Q: What does r2SCAN meta-GGA give for the 119Sn Mössbauer spectrum of SrCaSn(PO4)2 [P21/m]?
A: The δ(Sn) relative to CaSnO3 or SnO2 is 2.94 mm/s, the Sn quadrupole splitting is 2.68 mm/s, the EFG tensor eigenvalue Vzz for Sn is -32.4 ×10²¹ V/m² and the EFG asymmetry (Sn) is 0.03.

Q: What does HSE06 hybrid DFT give for trigonal Te [P3121]?
A: The computed Eg is 0.60 eV.
Measurements on it find a band gap of 0.33 eV (298 K).

Task: estimate the r2SCAN+rVV10 result for Cl6CsHgSc [P312, No. 149].
Answer: shortest Sc–Cl distance 2.50 Å, shortest Hg–Cl distance 2.67 Å and shortest Cs–Cl distance 3.43 Å

Task: estimate the r2SCAN meta-GGA result for Hf4TiZn [P4/mmm, No. 123].
Answer: N(EF) including spin-orbit coupling 0.87 per eV per atom and atomization energy per atom with SOC 5.09 eV/atom